| compound | system | theory | remark | result |
|---|---|---|---|---|
| amorphous InGaZnO4 | O atom (bonded to 2 In and 1 Ga; 3.18 Å from the defect) at an O vacancy (charge +2; the missing O was bonded to 3 In and 1 Ga; nearest metals In at 2.1 Å, Ga at 2.3 Å, In at 2.5 Å, In at 3.0 Å and Ga at 3.3 Å) | HSE06 on r2SCAN geometries | such values missed their lab check; a learned potential made the glass; includes a lasting rearrangement of the glass | quadrupole coupling C_Q of ¹⁷O 4.98 MHz |
| In-Ga-Zn oxide (amorphous, 4:1:1 metal atomic ratio) | O atom (bonded to 4 In at 2.11 to 2.40 Å), defect-free, quenched sample 3 | r²SCAN | such values missed their lab check; a learned potential made the glass | quadrupole coupling C_Q of ¹⁷O 2.91 MHz; field-gradient asymmetry η 0.20 |
| In-Ga-Zn oxide (amorphous, 1:1:2 metal atomic ratio) | O atom (bonded to 1 Ga and 2 Zn; 3.71 Å from the defect) at an O vacancy holding one H (charge -1; as H on metal; the missing O was bonded to 2 In and 2 Zn; nearest metals In at 1.7 Å, Zn at 1.9 Å, Zn at 2.0 Å, Zn at 2.6 Å and Zn at 3.3 Å) | HSE06 on r2SCAN geometries | such values missed their lab check; a learned potential made the glass; it may ionize in a larger cell; metals trap two of the electrons, and in HSE06 such forms are almost never as stable as charge +1; includes a lasting rearrangement of the glass | quadrupole coupling C_Q of ¹⁷O 4.42 MHz |
| amorphous In-Ga-O with In:Ga = 3:1 | O atom (bonded to 4 In; 2.64 Å from the defect) at interstitial H (charge -1; as H on metal; nearest metals In at 1.9 Å, In at 2.0 Å, In at 3.2 Å, In at 3.4 Å and In at 3.5 Å) | HSE06 on r2SCAN geometries | such values missed their lab check; a learned potential made the glass; usually not the lowest form at this charge | quadrupole coupling C_Q of ¹⁷O 2.54 MHz |
| glassy In2O3 | O atom (bonded to 3 In; 2.70 Å from the defect) at interstitial H (charge -1; as H on metal; nearest metals In at 1.8 Å, In at 2.0 Å, In at 2.2 Å, In at 3.0 Å and In at 3.4 Å) | LAK on r2SCAN geometries | such values missed their lab check; a learned potential made the glass; usually not the lowest form at this charge; includes a lasting rearrangement of the glass | quadrupole coupling C_Q of ¹⁷O 4.04 MHz |
| In-Ga-Zn oxide (amorphous, 3:1:2 metal atomic ratio) | O atom (bonded to 3 In and 1 Zn at 1.93 to 2.36 Å), defect-free, quenched sample 7 | r²SCAN | such values missed their lab check; a learned potential made the glass | quadrupole coupling C_Q of ¹⁷O 3.33 MHz; field-gradient asymmetry η 0.56 |
| In-Ga-Zn oxide (amorphous, 2:1:1 metal atomic ratio) | O atom (bonded to 3 In and 1 Ga; 3.77 Å from the defect) at interstitial H (charge +1; as a hydroxyl; nearest metals Ga at 2.5 Å, In at 2.6 Å, In at 2.6 Å, Zn at 2.8 Å and In at 2.9 Å) | HSE06 on r2SCAN geometries | such values missed their lab check; a learned potential made the glass | quadrupole coupling C_Q of ¹⁷O 2.78 MHz |
| In-Ga-Zn oxide (amorphous, 1:1:4 metal atomic ratio) | O atom (bonded to 1 In, 1 Ga and 1 Zn; to 1 In, 1 Ga and 2 Zn without the defect; 3.06 Å from the defect) at an O vacancy (charge +2; the missing O was bonded to 1 In and 3 Zn; nearest metals Zn at 1.9 Å, Zn at 2.1 Å, In at 2.2 Å, Zn at 2.5 Å and Zn at 3.6 Å) | r²SCAN | such values missed their lab check; a learned potential made the glass | quadrupole coupling C_Q of ¹⁷O 3.58 MHz; field-gradient asymmetry η 0.51 |
| amorphous In-Ga oxide (In:Ga = 2:1) | O atom (bonded to 3 In; 2.76 Å from the defect) at interstitial H (charge -1; as H on metal; nearest metals In at 1.9 Å, Ga at 2.4 Å, In at 2.6 Å, Ga at 2.9 Å and In at 3.0 Å) | r²SCAN | such values missed their lab check; a learned potential made the glass; usually not the lowest form at this charge | quadrupole coupling C_Q of ¹⁷O 4.08 MHz; field-gradient asymmetry η 0.77 |
| amorphous In-Ga-O with In:Ga = 1:2 | O atom (bonded to 1 In and 2 Ga; 2.87 Å from the defect) at an O vacancy holding two H (charge +2; as one H on metal and a hydroxyl; the missing O was bonded to 4 Ga; nearest metals Ga at 1.8 Å, Ga at 2.0 Å, Ga at 2.2 Å, Ga at 2.2 Å and Ga at 3.3 Å) | HSE06 on r2SCAN geometries | such values missed their lab check; a learned potential made the glass | quadrupole coupling C_Q of ¹⁷O 5.15 MHz |